Computed values

Formula; Symmetry; Case; Functional; Remark; Result; lab value
CoLa; P6_3/mmc, no. 194; (0001)-plane biaxial strain: +1%, cell clamped out of plane; LDA; -; theoretical E_gap 0.00 eV; -
Ti3MoRu2; P4/mmm; -; SevenNet-0 (machine-learned potential); -; cell volume per atom 15.1 Å³/atom; -
CoRu4Zr5; P4/mmm, no. 123; -; PBEsol; -; "ρ 9.197 g cm⁻³; mean distance to the closest neighbouring atom 2.778 Å; unit cell dimension a 3.227 Å; unit-cell parameter c 15.94 Å; d_avg (Ru site to first-shell neighbours) 2.907 Å"; -
Cu6Ge; R-3m; -; PET-MAD-S 1.6 (machine-learned potential); -; "C11 229.8 GPa; C12 103.2 GPa; C13 70.05 GPa; C33 248.3 GPa; C44 26.72 GPa"; -
Sc4Sb3Se; Cmmm, no. 65; -; BEEF-vdW; -; cell volume per atom 24.6 Å³/atom; -
In3Rh2Ru; I4/mmm, no. 139; I4/mmm-type order, 56% pairs of dissimilar atoms; PET-MAD-S 1.6 (machine-learned potential); -; E_form -0.37 eV/atom; -
MoHf2Se3Te3; P3m1, no. 156; -; r2SCAN; doubtful: it includes the strain energy of another functional's geometry; E_form -0.96 eV/atom; -
Sn3NiRu2La3; P-62m, no. 189; -; r2SCAN; -; E_form -0.57 eV/atom; -
ZrMn4In; F-43m; spins parallel; LDA; -; "density of states within about 0.2 eV of the Fermi energy 1.547 states/eV per atom; highest spin moment of any atom 0.000 Bohr magnetons"; -
Sn3Cd2O8; C2/m, no. 12; -; SevenNet-l3i5 (machine-learned potential); without LO-TO splitting; top zone-centre optical mode 613 1/cm; -
NaTaO3; Fd-3m; -; LDA; -; theoretical E_gap 2.57 eV; NaTaO3 (perovskite, Pnma): band gap 4.0 eV (powder, solid-state synthesis at 850 °C)
In2Sc2BN5; R3m, no. 160; -; HSE06; -; theoretical E_gap 1.98 eV; -
Zn2PdY3; P4/mmm, no. 123; -; r2SCAN; -; cell volume per atom 22.2 Å³/atom; -
anatase titanium dioxide; I4_1/amd, no. 141; (001)-plane biaxial strain: -3%, cell clamped out of plane; r2SCAN; -; "total energy per atom referenced to zero strain 38.68 meV atom⁻¹; mean in-plane stress (negative in compression) -18.98 GPa"; -
Li3NbO4; I4/mmm; -; PET-OMat-S (machine-learned potential); -; "G_Hill 97.87 GPa; E_VRH 229.0 GPa; C11 326.1 GPa; C12 87.18 GPa; C13 43.61 GPa; C33 140.6 GPa"; -
MnCo4Pt; P2/m; +4.5% uniaxial strain along [100], other dimensions held; r2SCAN; -; "density of states within about 0.2 eV of the Fermi energy 0.665 states/eV per atom; spin polarisation near the Fermi level -52.95 %; highest spin moment of any atom 3.640 Bohr magnetons"; -